[PBEsol] In (indium metal) (I4/mmm, #139), body-centred tetragonal structure, in tension along [100], other stresses relaxed (remark: in r2SCAN the structure is unstable, or nearly so, even before it's strained; so low a stress is rough, and there may be a later peak): true tensile stress (at 1% tensile strain) = 0.16 GPa
[r2SCAN] GaAs (gallium monoarsenide) (F-43m, #216), periodically ordered alloy containing 1 Sc_Ga per 8 Ga lattice sites, neutral Ga7ScAs8 cell of symmetry F-43m, in tension along [111], other stresses relaxed: true tensile stress (at 14.1% tensile strain) = 10.7 GPa, true tensile stress (at 15% tensile strain) = 10.6 GPa, true tensile stress (at 15.6% tensile strain) = 10.5 GPa, true tensile stress (at 16.2% tensile strain) = 10.2 GPa, true tensile stress (at 17.5% tensile strain) = 8.90 GPa
[RPBE] RuSi (ruthenium monosilicide) (Pm-3m, #221), in tension along [100], other stresses relaxed: true tensile stress (at 1% tensile strain) = 4.12 GPa, true tensile stress (at 2.5% tensile strain) = 9.79 GPa, true tensile stress (at 5% tensile strain) = 18.2 GPa, true tensile stress (at 7.5% tensile strain) = 23.8 GPa
[PBEsol] CoSi2 (cobalt disilicide) (Fm-3m, #225), fluorite-type structure, in uniaxial strain normal to (110), lateral lattice held: true tensile stress (at 1.2% tensile strain) = 3.64 GPa, true tensile stress (at 3% tensile strain) = 8.78 GPa, true tensile stress (at 6% tensile strain) = 16.4 GPa, true tensile stress (at 9% tensile strain) = 22.5 GPa, true tensile stress (at 12% tensile strain) = 26.5 GPa
[r2SCAN] Al2O3 (R-3c), corundum-type structure, in tension along [2-1-13], other stresses relaxed: true tensile stress (at 1% tensile strain) = 4.21 GPa, true tensile stress (at 2.5% tensile strain) = 10.2 GPa, true tensile stress (at 5% tensile strain) = 18.8 GPa, true tensile stress (at 7.5% tensile strain) = 25.2 GPa, true tensile stress (at 8.8% tensile strain) = 26.6 GPa, true tensile stress (at 10% tensile strain) = 26.9 GPa
[RPBE] SiO2 (silicon(IV) oxide) (P3_121, #152), α-quartz structure, in tension along [2-1-10], other stresses relaxed: true tensile stress (at 6.2% tensile strain) = 7.49 GPa, true tensile stress (at 7.5% tensile strain) = 9.24 GPa, true tensile stress (at 10% tensile strain) = 12.8 GPa, true tensile stress (at 12.5% tensile strain) = 16.4 GPa, true tensile stress (at 15% tensile strain) = 20.0 GPa, true tensile stress (at 17.5% tensile strain) = 23.8 GPa
[RPBE] Ge (germanium) (Fd-3m, #227), periodically ordered alloy containing 1 Ti_Ge per 16 Ge lattice sites, neutral Ge15Ti cell of symmetry F-43m, in tension along [111], other stresses relaxed: true tensile stress (at 1% tensile strain) = 0.93 GPa, true tensile stress (at 2.5% tensile strain) = 2.34 GPa, true tensile stress (at 5% tensile strain) = 4.30 GPa, true tensile stress (at 7.5% tensile strain) = 6.10 GPa, true tensile stress (at 10% tensile strain) = 7.50 GPa, true tensile stress (at 12.5% tensile strain) = 8.71 GPa
[RPBE] C (carbon) (Fd-3m, #227), in uniaxial strain normal to (111), lateral lattice held: true tensile stress (at 13.5% tensile strain) = 78.0 GPa, true tensile stress (at 14.2% tensile strain) = 76.8 GPa, true tensile stress (at 15% tensile strain) = 68.8 GPa
[RPBE] AlN (aluminium nitride) (P6_3mc, #186), periodically ordered alloy containing 1 S_N per 8 N lattice sites, wurtzite structure, neutral Al8N7S cell of symmetry P3m1, in tension along [0001], other stresses relaxed: true tensile stress (at 1% tensile strain) = 2.74 GPa, true tensile stress (at 2.5% tensile strain) = 6.88 GPa, true tensile stress (at 5% tensile strain) = 13.5 GPa, true tensile stress (at 7.5% tensile strain) = 19.4 GPa, true tensile stress (at 10% tensile strain) = 23.8 GPa, true tensile stress (at 11.2% tensile strain) = 24.9 GPa
[RPBE] Si3N4 (trisilicon tetranitride) (P6_3/m, #176), β-Si3N4-type structure, in uniaxial strain normal to (11-20), lateral lattice held: true tensile stress (at 18% tensile strain) = 49.6 GPa, true tensile stress (at 19.3% tensile strain) = 49.9 GPa, true tensile stress (at 21% tensile strain) = 49.2 GPa, true tensile stress (at 24% tensile strain) = 36.9 GPa
[PBEsol] SiC (carborundum) (P6_3mc, #186), 4H polytype, in tension along [0001], other stresses relaxed: true tensile stress (at 15% tensile strain) = 48.2 GPa, true tensile stress (at 17.5% tensile strain) = 47.5 GPa, true tensile stress (at 20% tensile strain) = 42.1 GPa
[r2SCAN] Cu (Fm-3m), in uniaxial strain normal to (111), lateral lattice held: true tensile stress (at 1.2% tensile strain) = 3.24 GPa, true tensile stress (at 3% tensile strain) = 7.55 GPa, true tensile stress (at 6% tensile strain) = 13.4 GPa, true tensile stress (at 9% tensile strain) = 17.8 GPa, true tensile stress (at 12% tensile strain) = 20.9 GPa, true tensile stress (at 15% tensile strain) = 22.9 GPa
[PBEsol] La2O3 (lanthanum sesquioxide) (P-3m1, #164), A-type structure, in tension along [0001], other stresses relaxed: true tensile stress (at 15% tensile strain) = 11.6 GPa, true tensile stress (at 16.2% tensile strain) = 11.6 GPa, true tensile stress (at 17.5% tensile strain) = 11.1 GPa
[r2SCAN] Si (elemental silicon) (Fd-3m, #227), periodically ordered alloy containing 1 Ge_Si per 8 Si lattice sites, neutral Si7Ge cell of symmetry P-43m, in tension along [111], other stresses relaxed: true tensile stress (at 15% tensile strain) = 19.9 GPa, true tensile stress (at 17.5% tensile strain) = 20.5 GPa, true tensile stress (at 18.8% tensile strain) = 20.5 GPa, true tensile stress (at 20% tensile strain) = 20.5 GPa, true tensile stress (at 21.2% tensile strain) = 20.1 GPa, true tensile stress (at 22.5% tensile strain) = 19.5 GPa
[r2SCAN] Al (Fm-3m), in tension along [100], other stresses relaxed: true tensile stress (at 1% tensile strain) = 0.98 GPa, true tensile stress (at 2.5% tensile strain) = 2.42 GPa, true tensile stress (at 5% tensile strain) = 4.63 GPa, true tensile stress (at 7.5% tensile strain) = 6.63 GPa, true tensile stress (at 10% tensile strain) = 8.46 GPa, true tensile stress (at 12.5% tensile strain) = 9.99 GPa
[r2SCAN] Rh (Fm-3m), in tension along [110], other stresses relaxed: true tensile stress (at 11.2% tensile strain) = 19.4 GPa, true tensile stress (at 12.5% tensile strain) = 18.5 GPa
[PBEsol] InP (F-43m), in uniaxial strain normal to (100), lateral lattice held: true tensile stress (at 36% tensile strain) = 18.1 GPa, true tensile stress (at 39% tensile strain) = 18.1 GPa, true tensile stress (at 42% tensile strain) = 17.9 GPa, true tensile stress (at 45% tensile strain) = 17.6 GPa
[PBEsol] InAs (indium monoarsenide) (F-43m, #216), in tension along [100], other stresses relaxed: true tensile stress (at 15% tensile strain) = 8.44 GPa, true tensile stress (at 17.5% tensile strain) = 9.76 GPa, true tensile stress (at 20% tensile strain) = 10.9 GPa, true tensile stress (at 22.5% tensile strain) = 11.9 GPa, true tensile stress (at 25% tensile strain) = 12.5 GPa, true tensile stress (at 27.5% tensile strain) = 13.0 GPa
[PBEsol] GaN (gallium mononitride) (P6_3mc, #186), periodically ordered alloy containing 1 In_Ga per 6 Ga lattice sites, wurtzite structure, neutral Ga5InN6 cell of symmetry P31m, in tension along [0001], other stresses relaxed: true tensile stress (at 13.8% tensile strain) = 30.3 GPa, true tensile stress (at 14.4% tensile strain) = 29.8 GPa
[PBEsol] MoSi2 (I4/mmm), C11b structure, in tension along [111], other stresses relaxed: true tensile stress (at 1% tensile strain) = 4.71 GPa, true tensile stress (at 2.5% tensile strain) = 11.2 GPa, true tensile stress (at 5% tensile strain) = 20.2 GPa, true tensile stress (at 7.5% tensile strain) = 27.1 GPa, true tensile stress (at 10% tensile strain) = 32.4 GPa
[RPBE] PtAl2 (platinum dialuminide) (Fm-3m, #225), fluorite-type structure, in tension along [110], other stresses relaxed (remark: past the first instability in r2SCAN): true tensile stress (at 20% tensile strain) = 20.9 GPa, true tensile stress (at 21.2% tensile strain) = 21.0 GPa, true tensile stress (at 21.9% tensile strain) = 20.9 GPa, true tensile stress (at 22.5% tensile strain) = 14.2 GPa
[PBEsol] CdTe (F-43m), in tension along [110], other stresses relaxed: true tensile stress (at 1% tensile strain) = 0.40 GPa, true tensile stress (at 2.5% tensile strain) = 0.97 GPa, true tensile stress (at 5% tensile strain) = 1.86 GPa, true tensile stress (at 7.5% tensile strain) = 2.68 GPa, true tensile stress (at 10% tensile strain) = 3.39 GPa, true tensile stress (at 12.5% tensile strain) = 3.98 GPa
[r2SCAN] RuAl (ruthenium monoaluminide) (Pm-3m, #221), in uniaxial strain normal to (111), lateral lattice held (remark: run without spin, though a magnetic state lies lower at the highest stress; past the first instability in r2SCAN): true tensile stress (at 18% tensile strain) = 32.5 GPa, true tensile stress (at 21% tensile strain) = 33.2 GPa, true tensile stress (at 24% tensile strain) = 33.3 GPa, true tensile stress (at 27% tensile strain) = 33.3 GPa, true tensile stress (at 30% tensile strain) = 33.4 GPa, true tensile stress (at 33% tensile strain) = 33.4 GPa
[PBEsol] InSb (indium monoantimonide) (F-43m, #216), in tension along [111], other stresses relaxed: true tensile stress (at 1% tensile strain) = 0.67 GPa, true tensile stress (at 2.5% tensile strain) = 1.69 GPa, true tensile stress (at 5% tensile strain) = 3.31 GPa, true tensile stress (at 7.5% tensile strain) = 4.79 GPa, true tensile stress (at 10% tensile strain) = 6.03 GPa, true tensile stress (at 12.5% tensile strain) = 7.06 GPa
[PBEsol] NiSi (nickel monosilicide) (Pnma, #62), MnP-type structure, axes b < a < c, in tension along [101], other stresses relaxed (remark: not well converged with the k-mesh, so an early peak may not be real; past the peak, where the crystal may have given way): true tensile stress (at 4.1% tensile strain) = 4.73 GPa
[RPBE] BaTiO3 (barium metatitanate) (P4mm, #99), tetragonal perovskite structure, in tension along [110], other stresses relaxed (remark: in r2SCAN the structure is unstable, or nearly so, even before it's strained): true tensile stress (at 15% tensile strain) = 24.6 GPa, true tensile stress (at 17.5% tensile strain) = 27.6 GPa, true tensile stress (at 20% tensile strain) = 30.2 GPa, true tensile stress (at 22.5% tensile strain) = 32.5 GPa, true tensile stress (at 25% tensile strain) = 34.6 GPa, true tensile stress (at 27.5% tensile strain) = 36.3 GPa
[PBEsol] MgO (magnesium monoxide) (Fm-3m, #225), in tension along [111], other stresses relaxed (remark: past the first instability in r2SCAN): true tensile stress (at 17.5% tensile strain) = 50.1 GPa, true tensile stress (at 20% tensile strain) = 55.0 GPa, true tensile stress (at 22.5% tensile strain) = 59.2 GPa, true tensile stress (at 25% tensile strain) = 62.8 GPa, true tensile stress (at 27.5% tensile strain) = 65.8 GPa, true tensile stress (at 30% tensile strain) = 68.2 GPa
[PBEsol] WC (tungsten monocarbide) (P-6m2, #187), WC-type structure, in tension along [2-1-10], other stresses relaxed: true tensile stress (at 15% tensile strain) = 58.2 GPa, true tensile stress (at 17.5% tensile strain) = 62.5 GPa, true tensile stress (at 20% tensile strain) = 65.3 GPa, true tensile stress (at 22.5% tensile strain) = 66.3 GPa, true tensile stress (at 25% tensile strain) = 66.1 GPa, true tensile stress (at 27.5% tensile strain) = 65.4 GPa
[r2SCAN] TaN (Fm-3m), in tension along [111], other stresses relaxed (remark: in r2SCAN the structure is unstable, or nearly so, even before it's strained): true tensile stress (at 15% tensile strain) = 19.0 GPa, true tensile stress (at 17.5% tensile strain) = 26.1 GPa, true tensile stress (at 20% tensile strain) = 34.8 GPa, true tensile stress (at 22.5% tensile strain) = 44.1 GPa, true tensile stress (at 25% tensile strain) = 53.5 GPa, true tensile stress (at 27.5% tensile strain) = 62.5 GPa
[r2SCAN] Ir (iridium) (Fm-3m, #225), under a constant hydrostatic pressure of 4 GPa, in tension along [111], other stresses relaxed, stress and strain counted from the hydrostatic state (remark: past the first instability in r2SCAN): true tensile stress (at 10% tensile strain) = 46.7 GPa, true tensile stress (at 12.5% tensile strain) = 51.0 GPa, true tensile stress (at 15% tensile strain) = 52.9 GPa, true tensile stress (at 17.5% tensile strain) = 53.6 GPa, true tensile stress (at 20% tensile strain) = 53.3 GPa, true tensile stress (at 22.5% tensile strain) = 51.9 GPa
[RPBE] W (Im-3m), under a constant hydrostatic pressure of 8 GPa, in tension along [111], other stresses relaxed, stress and strain counted from the hydrostatic state: true tensile stress (at 15% tensile strain) = 34.1 GPa, true tensile stress (at 17.5% tensile strain) = 37.4 GPa, true tensile stress (at 20% tensile strain) = 40.0 GPa, true tensile stress (at 22.5% tensile strain) = 41.8 GPa, true tensile stress (at 25% tensile strain) = 42.5 GPa, true tensile stress (at 27.5% tensile strain) = 41.2 GPa
[RPBE] WSi2 (I4/mmm), C11b structure, in tension along [100], other stresses relaxed: true tensile stress (at 1% tensile strain) = 3.66 GPa, true tensile stress (at 2.5% tensile strain) = 8.75 GPa, true tensile stress (at 5% tensile strain) = 16.3 GPa, true tensile stress (at 7.5% tensile strain) = 22.7 GPa, true tensile stress (at 10% tensile strain) = 28.2 GPa, true tensile stress (at 12.5% tensile strain) = 32.5 GPa